isolated neutral Cl–Te atom pair, lowest-energy electronic solution found, vs. two non-interacting atoms
functional: scalar-relativistic LDA
remark: not checked against measurements
interaction energy ΔE$_{int}$ at 1.2 Å: 68.43 eV
interaction energy ΔE$_{int}$ at 1.3 Å: 44.66 eV
interaction energy ΔE$_{int}$ at 1.4 Å: 28.10 eV
interaction energy ΔE$_{int}$ at 1.5 Å: 16.76 eV
interaction energy ΔE$_{int}$ at 1.6 Å: 9.126 eV
interaction energy ΔE$_{int}$ at 1.8 Å: 0.781 eV

isolated neutral In–Au atom pair, lowest-energy electronic solution found, vs. two non-interacting atoms
functional: scalar-relativistic r²SCAN
remark: not checked against measurements
interaction energy ΔE$_{int}$ at 1.5 Å: 35.64 eV
interaction energy ΔE$_{int}$ at 1.6 Å: 21.81 eV
interaction energy ΔE$_{int}$ at 1.8 Å: 6.795 eV
interaction energy ΔE$_{int}$ at 2 Å: 0.404 eV
interaction energy ΔE$_{int}$ at 2.2 Å: -2.187 eV
interaction energy ΔE$_{int}$ at 2.4 Å: -3.093 eV

an isolated pair of neutral K and In atoms, lowest electronic state found, relative to the separate atoms
functional: scalar-relativistic CCSD(T)
remark: not checked against measurements
interaction energy ΔE$_{int}$ at 1.3 Å: 49.00 eV
interaction energy ΔE$_{int}$ at 1.4 Å: 34.35 eV
interaction energy ΔE$_{int}$ at 1.5 Å: 24.20 eV
interaction energy ΔE$_{int}$ at 1.6 Å: 17.19 eV
interaction energy ΔE$_{int}$ at 1.8 Å: 8.874 eV
interaction energy ΔE$_{int}$ at 2 Å: 4.658 eV

an isolated pair of neutral Cr and Hg atoms, lowest electronic state found, relative to the separate atoms
functional: scalar-relativistic Hartree-Fock
remark: not checked against measurements
interaction energy ΔE$_{int}$ at 2.2 Å: 2.103 eV
interaction energy ΔE$_{int}$ at 2.4 Å: 1.028 eV
interaction energy ΔE$_{int}$ at 2.6 Å: 0.512 eV